formula; symmetry; case; functional; remark; result
Hf₂ZrTiN₄; P2/m, #10; O_N (next to 3 Hf, 2 Ti and 1 Zr), 25% O; r2SCAN; -; density of states within about 0.4 eV of the Fermi level 0.338 states/eV per atom
ZnInGaTe₄; I4̄, #82; -; WC; -; hole mass (harmonic mean over directions) 0.181 m_e
Rb₂Pb₂Cl₃IBr₂; Pmm2, #25; -; r2SCAN; -; volume 40 Å³/atom
AuCuSn₂; P3̄m1, #164; (101̄0)-oriented surface, 7.3 Å film; PBEsol; doubtful; density of states within about 0.2 eV of the Fermi level 0.549 states/eV per atom
Ti₄NbN₅; I4/m, #87; -; PBE; -; energy of formation -1.6 eV/atom
wolframite-type indium orthovanadate; -; (010)-oriented surface, 5.7 Å film; PBE; -; "mean distance to the nearest neighbour 1.800 Å; distance between the film's outermost nuclei 4.718 Å; shortest distance between two atoms 1.712 Å"
monoclinic Ga2S3; Cc; (010) surface, 9.5 Å film; LDA; -; "mean distance to the nearest neighbour 2.230 Å; distance between the film's outermost nuclei 9.314 Å; shortest distance between two atoms 2.160 Å"
WSe2; -; sheet; r2SCAN; -; "calculated widest gap near the Fermi level 1.647 eV; calculated gap between filled and empty levels 1.647 eV"